CdScZr in I4mm, No. 107 | PBEsol | room-temperature resistivity: 39.4 micro-ohm cm